According to TASK on r²SCAN+rVV10 geometries, HfS₂ (P-3m1) with 2.08% V substitution for Hf (3.1×10²⁰ cm⁻³) (bulk layered crystal, periodic array of neutral dopants, at the undoped r2SCAN+rVV10 lattice, no spin-orbit coupling) (remark: not checked against measurements) has a proportion of the CBM wavefunction residing on V of 2.9 % and a spin splitting at the bottom of the conduction band (E_minority − E_majority) of -0.001 eV.